Compound  Case  Theory  Remark  Result
bare (0001) face of ruthenium  reaction Ru(EtCp)2 → C14H17Ru* + H* (by C-H scission; Ru(EtCp)2 = bis(ethylcyclopentadienyl)ruthenium) at a full inhibitor layer of methanesulfonic acid (bound by MeSO3H → CH3SO3* + ½ H2; 5.7 per nm²), 1.57 nm² supercell, gas pressure 10 Pa  transition-state theory on rev-vdW-DF2//r²SCAN+rVV10  not checked against measurements; an inhibitor lifts off the surface, over an unknown barrier; includes a rearrangement of the surface; the inhibitors move aside, over an unknown barrier; with estimated vibrations  Arrhenius activation energy of the reaction from the adsorbed state at 250 °C 1.66 eV; log10 of the rate constant from the adsorbed state in s⁻¹ at 250 °C -3.2; log10 kr (reverse reaction, kr in s⁻¹) at 250 °C 7.5; lg of the reactive collision probability at the surface at 250 °C -15.9
reaction SOCl2(g) + e⁻ → SOCl⁻(g) + Cl(g)  -  CCSD(T)//ωB97X-D3(BJ)  not checked against measurements; a ground state's spin is unsure  reaction threshold energy from thermochemistry at 0 K 0.28 eV
a-In-Ga-O (cation ratio In:Ga = 1:1)  O atom (neighbours Ga at 1.87 Å (which has 4 O), In at 2.15 Å (6 O), In at 2.19 Å (6 O); 3.26 Å from the defect) at an O vacancy (charge +2; the missing O was bonded to 1 In and 2 Ga; nearest metals Ga at 1.8 Å, In at 2.3 Å, Ga at 2.7 Å, Ga at 2.8 Å and In at 3.2 Å), broadened by 1 eV, energy scale aligned to the experimental peak of ZnO  LAK with a full core hole on r²SCAN geometries  such values missed their lab check; a learned potential made the glass; includes a lasting rearrangement of the glass  onset energy of the oxygen K-edge NEXAFS spectrum at the 0.25 Mb level 531.34 eV; intensity-weighted mean energy of the O K-edge absorption (528–548 eV) 538.60 eV; X-ray absorption peak energy Ep (O K edge, 1st of 3 peaks) 533.4 eV; O K-edge NEXAFS peak energy (2nd peak out of 3) 538.2 eV; O K-edge photoabsorption peak location (no. 3 of 3) 547.5 eV
Nb/N co-substituted polar orthorhombic HfO2, Nb at 3.12% of the cation sublattice and N at 1.56% of the anion sublattice  stress-free, one Hf31NbO63N SQS, monodomain, 1 = long axis, 3 = polarization direction with fluorite as the nonpolar reference  HSE06  not checked against measurements  elastic stiffness constant C11 373 GPa; elastic stiffness constant C22 422 GPa; elastic stiffness constant C33 418 GPa; elastic stiffness constant C23 134 GPa; elastic stiffness constant C13 105 GPa; elastic stiffness constant C12 139 GPa
the reaction SiClCH3* → SiCH3* + Cl* on Si-terminated NbSi2(10-12)  -  r²SCAN+rVV10//rev-vdW-DF2  the same calculation in rev-vdW-DF2 missed its lab check; only an estimate, as no saddle converged  energy barrier for the surface reaction from the adsorbed initial state 0.26 eV
wurtzite AlN with 16.7% Mg and 16.7% Zr on the cation sublattice  cell and ions relaxed to zero stress, single Al32Mg8Zr8N48 SQS cell  r2SCAN  not checked against measurements  a lattice parameter 3.247 Å; cell parameter c 5.052 Å
gas-phase reaction WBr4 + NH3 → WBr3(NH2) + HBr  -  PBE0-D3(BJ)  not checked against measurements; the barrier from the reactants' complex may be much higher  one-step activation enthalpy at 298 K relative to the separated reactants 51.5 kJ mol⁻¹; single-step activation entropy from isolated reactants at T = 298 K, p = 1 bar -133 J/(mol K)
gas-phase ion-pair formation e⁻ + InMe3(CO) → InMe2(CO)⁺ + CH3⁻ + e⁻  -  B2GP-PLYP-D3(BJ)//ωB97X-D3(BJ)  not checked against measurements  reaction threshold energy from thermochemistry at 0 K 8.27 eV
a-HfO2 (6.7 OH/nm²)  H2O adsorbed on a full inhibitor layer of hexamethyldisilazane (bound by SiMe3(NHSiMe3) + H* → SiC3H9* + SiC3H11N; 2.5 per nm²), slab cell with a surface area of 1.19 nm²  transition-state theory on ωB97M-V//r²SCAN+rVV10  r2SCAN+rVV10 missed its lab check on layers' densities and losses; one patch of a glass that a learned potential made  Arrhenius Ea for molecular desorption at 250 °C 0.92 eV; lg(k_des/s⁻¹), molecular desorption, T = 150 °C 5.6; lg(k_des/s⁻¹), molecular desorption, T = 250 °C 7.7; lg(k_des/s⁻¹), molecular desorption, T = 350 °C 9.1; lg(k_des/s⁻¹), molecular desorption, T = 450 °C 10.1
As in place of one Al atom 4.9 Å below the Al/Sc-terminated Al3Sc(111) surface  -  rev-vdW-DF2  -  z(As) − z(top atoms of clean surface) -4.94 Å; off-site displacement of As 0.03 Å; nearest As–Sc separation 2.77 Å; nearest As–Al separation 2.96 Å; partial charge on As from Bader analysis -1.38 e; largest atomic displacement in the host lattice 0.13 Å
removal of H2O from gaseous AlH3(OH2) to leave AlH3  -  CCSD(T)//ωB97X-D3(BJ)  not checked against measurements  BDE at 0 K 0.75 eV
amorphous In-Ga oxide (In:Ga = 2:1)  O atom (bonded to 3 In; 2.57 Å from the defect) at interstitial H (charge -1; as a hydroxyl; nearest metals Ga at 2.4 Å, In at 2.5 Å, Ga at 2.6 Å, In at 2.6 Å and In at 2.7 Å)  r2SCAN  such values missed their lab check; a learned potential made the glass; metals trap two of the electrons, and in HSE06 such forms are almost never as stable as charge +1  C_Q (e²qQ/h) of ¹⁷O 4.48 MHz; asymmetry parameter of the nuclear quadrupole interaction 0.50
H interstitial in low-density amorphous InGaZnO4 (4.75 g/cm³)  structure 1, 168 atoms per cell, EF = EC, μ = ½E(H2)  HISS  a learned potential made the glass; the activation energy is too high, to judge by measurements  E_f + Em (lowest formation energy, long-range migration barrier), q = +1 0.80 eV
LaF3(0001)  ligand transfer F* + HCl → Cl* + HF, which hands Cl to a top La atom (originally bonded to 9 F), 1.33 nm² cell  HSE06-D3(BJ)//r²SCAN+rVV10  not checked against measurements  binding energy of the reactant on the surface before reaction (negative if bound) -0.55 eV; energy change of reaction, separated reactants to products after desorption -0.30 eV; ΔE_rxn (separated reactants → adsorbed products, before desorption) -0.77 eV; desorption energy of the gaseous reaction product 0.46 eV
HNMe2 adsorbed on Si0.5Ge0.5(100)-(2×1), with one Cl on each dimer atom  molecular adsorption, coverage 0.82 nm⁻²  rev-vdW-DF2//r²SCAN+rVV10  not checked against measurements; one random arrangement of the alloy; a bond of the surface opens  E_ads (negative for stable adsorption) -0.55 eV
wurtzite AlN with Mg on 16.7% of the cation sites and Si on 16.7% of the cation sites  (0001) film at -2% biaxial strain, one quasi-random Al32Mg8Si8N48 cell  r²SCAN+rVV10  -  V per cation 20.36 Å^3; c/a 1.651; internal parameter u averaged over the cell 0.3763; half the trace of the in-plane stress tensor (tensile positive) -9.7 GPa